Fe2Ca3N4 (Imm2, orthorhombic); r²SCAN; bulk-to-shear modulus ratio: 2.47; compressional wave velocity: 6.07 km/s; transverse wave speed cT: 3.11 km/s; mean sound speed: 3.49 km/s; ΘD: 410 K; lower limit of lattice thermal conductivity: 1.1 W/(m·K)
Sc4SrTe6 (Cmcm, orthorhombic); r2SCAN+rVV10; density of states at the Fermi level with spin-orbit coupling: 0.50 per eV per atom
In3Sc2 (Fdd2, orthorhombic); r²SCAN; wavelength at the reflectance minimum: 400 nm; reflectance at the dip minimum: 46 %
ZrScN2 (P4/mmm, tetragonal); r²SCAN; real part of the dielectric function at 633 nm: -4.8; ε″(633 nm): 0.92
In2PtPd6 (Fmmm, orthorhombic); r²SCAN; bare intraband plasma frequency ħω_p: 5.74 eV; unscreened plasma energy (minimum over polarisation directions): 5.41 eV; plasmonic quality factor −ε1/ε2 at 633 nm: 0.57; solar absorptance of an opaque sample: 34 %; T_lum (film thickness 10 nm): 29 %; width of the photon-energy range with hyperbolic dispersion: 0.00 eV
γ-Zn11Ir2; r²SCAN; wavelength at the reflectance minimum: 520 nm; reflectance at the dip minimum: 49 %
RhY2Se (Cmcm, orthorhombic); r²SCAN; real part of the dielectric function at 633 nm: 3.4; ε″(633 nm): 15
Mg2MoGa3 (Cmcm); r²SCAN; N_4d(EF) of Mo in states/(eV·Mo atom): 0.52; N_4s(EF) of Ga in states/(eV·Ga atom): 0.012; N_4p(EF) of Ga in states/(eV·Ga atom): 0.20
C4H5N2SCl (Cmcm); r2SCAN+rVV10; EFG tensor eigenvalue Vzz for N: 3.37 ×10²¹ V/m²; ηQ(N): 0.52; absolute value of the nuclear quadrupole coupling constant of nitrogen: 1.67 MHz; maximum nitrogen nuclear quadrupole resonance (NQR) frequency: 1.46 MHz; EFG tensor eigenvalue Vzz for S: 19.4 ×10²¹ V/m²; ηQ(S): 0.99
Li2OsO5 (Cc); r²SCAN; closest Os–O contact distance: 1.73 angstrom; closest Li–O contact distance: 1.89 angstrom
MgAlO(AsO4) (C2/c); r2SCAN+SOC; energy separation of the spin-split valence bands: 0.00 meV; α (VB spin splitting): 0.00 eV Å; energy separation of the spin-split conduction bands: 0.00 meV; spin-splitting coefficient αCB: 0.00 eV Å
AlCuSiSe4 (I-4, tetragonal); r²SCAN; r2SCAN gap without SOC: 2.37 eV